## HgCuAgI4 (space group I-4)
r2SCAN+rVV10 results
formation energy per atom: -0.3 eV atom⁻¹

## Ir4YLa (space group R-3m)
r²SCAN results
shear modulus G: 79 GPa
Young modulus: 209 GPa

## aluminum orthoborate (AlBO3) (space group P2_1/c)
r²SCAN results
formation energy per atom: -2.9 eV atom⁻¹

## CrTlBrCl2 (space group Cmcm)
r²SCAN results
average volume per atom: 28 A^3/atom

## Na2SnP4O12 (space group P4/n)
DD-r2SCANH with spin-orbit coupling results
offset of the lowest direct gap above the band gap computed with DD-r²SCANH: 0.03 eV

## MnRb2Br4 (space group I4/mmm)
r2SCAN+rVV10 results
ρ_calc: 3.85 g/cm3
energy relative to competing phases: 6 meV/atom
cohesive energy (E_coh): 3.26 eV atom⁻¹

## Co2O(PO4) (space group I41/amd)
PBE results
ρ_calc: 4.34 g/cm3
energy relative to competing phases: 38 meV/atom
cohesive energy (E_coh): 5.07 eV atom⁻¹
total DOS at the Fermi energy: 0.35 per eV per atom

## TlB3O6 (space group C2)
r2SCAN+rVV10 results
shear modulus G: 23 GPa
Young modulus: 60 GPa

## α-gallium
r²SCAN results
magnetization M: 0.0 μB/atom

## Cd3IrK (space group Pm-3m)
r²SCAN results
magnetization M: 0.0 μB/atom

## Cu5O2Cl6 (space group P-1)
r2SCAN+rVV10 results
ρ_calc: 3.87 g/cm3
energy relative to competing phases: 68 meV/atom
cohesive energy (E_coh): 3.37 eV atom⁻¹

## δ-strontium metasilicate
r²SCAN results
ρ_calc: 3.84 g/cm3
energy relative to competing phases: 16 meV/atom
cohesive energy (E_coh): 6.25 eV atom⁻¹
experimental value: SrSiO3 (monoclinic, C2/c): density = 3.65 g/cm³